Computed values

Crystal	Symmetry	Case	measured	Theory	Remark	Total magnetic moment per atom [μB per atom]
Ni₃Co	P6₃/mmc	-	Co0.25Ni0.75 (alloy, Fm-3m): saturation moment per atom 0.89 μB	HISS	doubtful: the run may have ended in a false, metastable or unconverged electronic or spin state	1.1
PdCoNi4	Pmmm	-	-	WC	-	0.8
Co₃CuAl₃	R3m	+1.5% [0001] uniaxial strain	-	DFT (r2SCAN)	-	0.6
KUCuSe₃	Cmcm	-	-	hybrid DFT (HSE06)	-	0.3
Gd₂Au₂In	P4/mbm	-	-	hybrid DFT (HSE06)	-	3.0
FeCoPt	Pnma	-	-	DFT (PBEsol)	-	1.6
MgMn3Hg2Te6	C2	on the lattice of MgCd3Hg2Te6	-	DFT (r2SCAN)	-	1.2
ReNi₇	Fm3̄m	-	-	AM05	-	0.1
Mn3FeCo2Ni6	Pmm2	+1% biaxial strain in the (001) plane	-	HISS	-	1.8
Cr₄Co₂CAs	P3̄m1	using the Cr₄Zn₂CAs cell parameters	-	AM05	-	0.0
MnCu₅Sb	P4/mmm	-	-	WC	-	0.6
Co₅Cu	P6̄m2	-	-	HISS	-	1.5
MgNiSn₂O₆	R3	-	-	hybrid DFT (HSE06)	-	0.2
PtCo₃	Pm3̄m	(110) in-plane biaxial strain of -0.8%	-	r²SCAN+SOC	-	1.5
LiTiSe₂	R3̄m	using the LiCrSe₂ cell parameters	-	DFT (r2SCAN)	-	0.2
Ca2RuCuO6	R3	-	-	hybrid DFT (HSE06)	doubtful	0.1
Fe3Co3Pd4	P3m1	-	-	vdW-DF2	-	1.4
CoPd₄In₃	P2/m	(001) biaxial strain, ε∥ = +1.6%, ε⊥ = 0	-	HSE12	-	0.0
VSeS	R-3m	on the lattice of TaSeS	-	rev-vdW-DF2	-	0.3
CuV₃O₈	C2/m	(010) in-plane biaxial strain of +1%	-	WC	doubtful: the result may have an error that comes from the set-up or the analysis	0.0
CuAgIrBr6	R3	+2.4% biaxial strain in the (0001) plane	-	DFT (LDA)	doubtful: the smearing may have much effect on the result	0.1
VInSbF₆	P3	parallel spin alignment	-	rev-vdW-DF2	-	0.3
Fe₇Pd₉	I4/mmm	(110) in-plane biaxial strain of -0.5%	-	hybrid DFT (HSE06)	not the ground state	0.3
Ba₂WCuO₆	I4/mmm	(001) in-plane biaxial strain of -1%	-	hybrid DFT (HSE06)	-	0.1
Mn₃Cd₁₁	C2/m	-	-	DFT (r2SCAN)	-	0.8
Ag₂CrO₂	P3̄m1	↑↑↓ spin order	-	DFT (LDA)	-	0.2
NiMoO₄	Cmcm	90° magnetic spiral	-	DFT (PBEsol)	-	0.0
CoPd₂Zn	P4mm	(001) in-plane biaxial strain of -0.75%	-	DFT (r2SCAN)	-	0.5
Zr₄Ir₂Co	R3̄m	(0001) in-plane biaxial strain of -2%	-	DFT (PBEsol)	-	0.1
MgRh₂CoC	P4/mmm	-	-	DFT (PBEsol)	-	0.2
Pt₃Ir₂Co₅	P3m1	(0001) biaxial strain, ε∥ = +2.25%, ε⊥ = 0	-	DFT (PBEsol)	-	1.0
HfNb3Co8Al4	Pm-3m	-	-	DFT (r2SCAN)	-	0.4